Calculated properties

crystal; system; theory; remark; result
Σ5 (210)[001] symmetric tilt grain boundary in L12 Al3Sc; loaded normal to the GB at 0 K, lateral dimensions fixed, 56-site bicrystal, minimum width 4.1 Å, GB spacing 13 Å, 450 eV cutoff, strain relative to the clean bicrystal length, tension positive; r²SCAN; not fully relaxed; "normal stress σ at a strain of 17.25% 8.2 GPa; normal stress σ at a strain of 18% 8.9 GPa"
interstitial B at the Σ5 (310)[001] symmetric tilt grain boundary in bcc Mo; GB coverage of one B atom per 0.31 nm², uniaxial strain along the GB normal at 0 K with no lateral strain, 52-site bicrystal supercell, shortest dimension 5.2 Å, 13 Å between GBs, zero strain at the solute-free bicrystal length, positive in tension; PBEsol; not fully relaxed; "normal stress σ at a strain of 21% 22.3 GPa; normal stress σ at a strain of 24% 22.2 GPa"
Sn substituting for Au at the Σ9 (221)[1-10] symmetric tilt grain boundary in fcc Au; one Sn atom per 0.51 nm² of boundary, pulled along its normal at 0 K with the lateral lattice held, 76-site bicrystal 5.8 Å across at its narrowest with boundaries 13 Å apart, strain counted from the clean bicrystal's length, tension positive; PBEsol; -; "normal stress σ at a strain of 0% -1.1 GPa; normal stress σ at a strain of 3% 4.0 GPa; normal stress σ at a strain of 6% 7.5 GPa; normal stress σ at a strain of 9% 9.5 GPa; normal stress σ at a strain of 12% 10.2 GPa; normal stress σ at a strain of 12.75% 7.8 GPa"
fcc Cu Σ5(310)[001] symmetric tilt grain boundary with substitutional W; GB coverage of one W atom per 0.20 nm², uniaxial strain along the GB normal at 0 K with no lateral strain, 40-site bicrystal supercell, shortest dimension 3.6 Å, 12 Å between GBs, zero strain at the solute-free bicrystal length, positive in tension; PBEsol; -; "normal stress σ at a strain of 18% 22.0 GPa; normal stress σ at a strain of 21% 23.1 GPa; normal stress σ at a strain of 22.5% 23.5 GPa"
defect-free single crystal of face-centered cubic Ir; (210) planes pulled apart along their normal at 0 K, in-plane lattice constrained, no shear, smallest repeat cell with slip ruled out, positive for tension; r²SCAN; -; "normal stress σ at a strain of 0% -0.1 GPa; normal stress σ at a strain of 3% 17.6 GPa; normal stress σ at a strain of 6% 30.7 GPa; normal stress σ at a strain of 9% 39.9 GPa; normal stress σ at a strain of 12% 45.4 GPa; normal stress σ at a strain of 15% 47.8 GPa"
hcp Ru symmetric tilt grain boundary with boundary plane (10-13) and tilt axis [1-210]; loaded normal to the GB at 0 K, lateral dimensions fixed, 44-site bicrystal, minimum width 2.7 Å, GB spacing 13 Å, 450 eV cutoff, strain relative to the clean bicrystal length, tension positive; PBEsol; not fully relaxed; normal stress σ at a strain of 15% 25.3 GPa
interstitial B at the Σ5 (210)[001] symmetric tilt grain boundary in CsCl-type NiAl; GB coverage of one B atom per 0.37 nm², uniaxial strain along the GB normal at 0 K with no lateral strain, 88-site bicrystal supercell, shortest dimension 5.7 Å, 14 Å between GBs, zero strain at the solute-free bicrystal length, positive in tension; PBEsol; -; "normal stress σ at a strain of 0% -1.9 GPa; normal stress σ at a strain of 3% 5.0 GPa; normal stress σ at a strain of 6% 10.2 GPa; normal stress σ at a strain of 9% 14.8 GPa; normal stress σ at a strain of 12% 18.5 GPa; normal stress σ at a strain of 15% 20.2 GPa"
Σ7 (321)[-111] symmetric tilt grain boundary in bcc W; loaded normal to the GB at 0 K, lateral dimensions fixed, 60-site bicrystal, minimum width 5.5 Å, GB spacing 13 Å, 520 eV cutoff, strain relative to the clean bicrystal length, tension positive; r²SCAN; not fully relaxed; "normal stress σ at a strain of 15% 18.8 GPa; normal stress σ at a strain of 18% 19.2 GPa"